Calculated properties

Ga1 Li1 Mo1 Ru1 [F-43m, cubic], at 300 K; r2SCAN meta-GGA; frequency below which heat is carried in 100 nm grains (50%) 112 cm-1; frequency below which heat is carried in 100 nm grains (90%) 199 cm-1
Cs2Ni3S4 [Fmmm], at 300 K; r2SCAN meta-GGA; median free path (heat carriers) 11 nm; median speed (heat carriers) 2.0 km/s; median lifetime (heat carriers) 6.1 ps